r²SCAN+rVV10 predicts that the reaction Ru(dmbd)(CO)3 → C9H9O3Ru* + H* (by C-H scission; Ru(dmbd)(CO)3 = tricarbonyl(2,3-dimethylbutadiene)ruthenium) at a full inhibitor layer of ethanol (bound by EtOH → C2H5O* + ½ H2; 5.7 per nm²), less one molecule per cell, on bare Ru(0001) surface (supercell area of 1.57 nm²) (remark: an unconfirmed saddle; the inhibitors move aside, over an unknown barrier) has a partial charge of the reacting Ru atom at the transition state from Bader analysis of 0.10 e, a partial charge of the reacting C atom at the transition state from Bader analysis of -0.30 e and a partial charge of the reacting H atom at the transition state from Bader analysis of -0.03 e.